{"compound": "Cl6 Os1 Rb1", "space_group": "R-3", "method": "hybrid DFT (HSE06)", "V/N [Å³/atom]": 30.2}